Simulation summary

Compound	Case	Method	Remark	Result
single N atom on free-standing 1H-WS2 (monolayer), two S vacancies, one per face, at the shortest possible distance	-	transition-state theory on rev-vdW-DF2 on r2SCAN+rVV10 geometries	not checked against measurements; bonds of the sheet break open; only between two bound sites, not for getting free; leaving the opening costs more; rough, by a factor of ten or more; no tunnelling	log10 of the rate of crossing the barrier through the sheet in s⁻¹ (from where it lands, 25 °C) 6.9; log10 of the rate of crossing the barrier through the sheet in s⁻¹ (from where it lands, 400 °C) 10.4
one Cl atom on defective freestanding ML h-BN (single V_N)	relaxed defect asymmetric between its two sides, one designated the upper	transition-state theory on r2SCAN+rVV10	not checked against measurements; the atom probably desorbs more easily than it passes; assumes that the spin changes freely; rough, by a factor of ten or more; no tunnelling	log10 of the rate of crossing the barrier through the sheet in s⁻¹ (from where it lands from above, 25 °C) -76.4; log10 of the prefactor for crossing the barrier through the sheet in s⁻¹ (from where it lands from above, 25 °C) 11.9; log10 of the rate of crossing the barrier through the sheet in s⁻¹ (from where it lands from above, 400 °C) -27.1; log10 of the prefactor for crossing the barrier through the sheet in s⁻¹ (from where it lands from above, 400 °C) 11.9
one Se atom on free-standing graphene with a four-atom hole (one C and its three neighbours)	-	transition-state theory on RPBE-D3(0) on r2SCAN+rVV10 geometries	not checked against measurements; bonds of the sheet break open; a lower site may be missing; only between two bound sites, not for getting free; rough, by a factor of ten or more; no tunnelling	log10 of the rate of crossing the barrier through the sheet in s⁻¹ (from where it lands, 25 °C) -0.1; log10 of the rate of crossing the barrier through the sheet in s⁻¹ (from where it lands, 400 °C) 6.8
one Br atom on freestanding graphene with a di-vacancy	-	transition-state theory on r2SCAN+rVV10	not checked against measurements; bonds of the sheet break open; the atom probably desorbs more easily than it passes; rough, by a factor of ten or more; no tunnelling	log10 of the rate of crossing the barrier through the sheet in s⁻¹ (from where it lands, 25 °C) -19.7; log10 of the prefactor for crossing the barrier through the sheet in s⁻¹ (from where it lands, 25 °C) 11.6; log10 of the rate of crossing the barrier through the sheet in s⁻¹ (from where it lands, 400 °C) -2.2; log10 of the prefactor for crossing the barrier through the sheet in s⁻¹ (from where it lands, 400 °C) 11.6
one B atom on free-standing monolayer 1H-WS2 with two S vacancies, one in each face and as close as they can be	-	transition-state theory on r2SCAN+rVV10	not checked against measurements; bonds of the sheet break open; only between two bound sites, not for getting free; leaving the opening costs more; rough, by a factor of ten or more; no tunnelling	log10 of the rate of crossing the barrier through the sheet in s⁻¹ (from where it lands, 25 °C) 0.3; log10 of the prefactor for crossing the barrier through the sheet in s⁻¹ (from where it lands, 25 °C) 12.8; log10 of the rate of crossing the barrier through the sheet in s⁻¹ (from where it lands, 400 °C) 7.4; log10 of the prefactor for crossing the barrier through the sheet in s⁻¹ (from where it lands, 400 °C) 12.9
one Cl atom on free-standing graphene with a divacancy whose 4 rim atoms each carry one H	-	transition-state theory on r2SCAN+rVV10	not checked against measurements; the atom probably desorbs more easily than it passes; rough, by a factor of ten or more; no tunnelling	log10 of the rate of crossing the barrier through the sheet in s⁻¹ (from where it lands, 25 °C) -54.1; log10 of the prefactor for crossing the barrier through the sheet in s⁻¹ (from where it lands, 25 °C) 11.9; log10 of the rate of crossing the barrier through the sheet in s⁻¹ (from where it lands, 400 °C) -17.3; log10 of the prefactor for crossing the barrier through the sheet in s⁻¹ (from where it lands, 400 °C) 11.9
one HF molecule on unsupported graphene with a divacancy whose 4 dangling-bond sites are occupied by N in place of C	-	transition-state theory on RPBE-D3(0) on r2SCAN+rVV10 geometries	not checked against measurements; rough, by a factor of ten or more; no tunnelling	log10 of the rate of crossing the barrier through the sheet in s⁻¹ (per opening, from the gas at 1 bar, 25 °C) -48.4; log10 of the rate of crossing the barrier through the sheet in s⁻¹ (per opening, from the gas at 1 bar, 400 °C) -19.0
one He atom on free-standing graphene with a divacancy rebuilt as three pentagons and three heptagons	-	transition-state theory on HSE06-D3(BJ) on r2SCAN+rVV10 geometries	not checked against measurements; rough, by a factor of ten or more; no tunnelling	log10 of the rate of crossing the barrier through the sheet in s⁻¹ (per opening, from the gas at 1 bar, 25 °C) -75.2; log10 of the rate of crossing the barrier through the sheet in s⁻¹ (per opening, from the gas at 1 bar, 400 °C) -29.7